Computed values

## Zr-Ta-Cr compound Zr3TaCr8 in #8, Mo_{Zr} center (next to 12 Cr, 3 Ta and 1 Zr), 1 in every 9 substituted
r²SCAN results
substitution energy: 0.44 eV

## Mo-Cu compound MoCu5 in #123, Pd_{Cu} center (site 2 of 3), 1 in every 45 substituted
HSE06 results
remark: doubtful: it includes the strain energy of another functional's geometry
substitution energy: -0.42 eV

## Ba-Zn-Ga compound Ba3Zn4Ga2 in #12, Al_{Zn} center (next to 2 Ga and 1 Zn), 1 in every 12 substituted
HSE06 results
substitution energy: -0.09 eV

## strontium tungsten oxide SrWO4 in #15, Pt_{W} center, 1 in every 4 substituted
HSE06 results
remark: doubtful: it includes the strain energy of another functional's geometry
substitution energy: 11.13 eV

## chalcopyrite ZnSiP2 in I-42d, Fe substituting for Si, 1 in 8
HSE06 results
substitution energy: 2.77 eV

## Cu-Zn compound CuZn8 in #139, Mg_{Zn} center (next to 2 Cu and 10 Zn), 1 in every 24 substituted
r²SCAN results
substitution energy: -0.09 eV

## Cd2ZnSSe2 in #6, I_{Se} center (site 3 of 4), 1 in every 8 substituted
r²SCAN results
substitution energy: 1.49 eV

## AgIn3As2Te2 in #115, Ga_{In} center (next to 2 As and 2 Te), 1 in every 12 substituted
PET-OMat-S (machine-learned potential) results
substitution energy: 0.00 eV

## scandium nickel germanide ScNi6Ge4 in #187, Si_{Ge} center (9-fold site), 1 in every 12 substituted
HSE06 results
remark: doubtful: it includes the strain energy of another functional's geometry
substitution energy: -0.76 eV

## Ca-Pt-In-Ga compound Ca2Pt3InGa4 in #21, Ge_{Ga} center (site 1 of 3), 1 in every 12 substituted
vdW-DF3-opt2 results
remark: doubtful: it includes the strain energy of another functional's geometry
substitution energy: 0.28 eV

## alpha-WO3 in #130, Pd_{W} center, 1 in every 8 substituted
HSE06 results
remark: doubtful: it includes the strain energy of another functional's geometry
substitution energy: 12.20 eV

## Zr-V-Al compound Zr2V3Al in #166, Sn_{Al} center, 1 in every 4 substituted
PBEsol results
substitution energy: -0.25 eV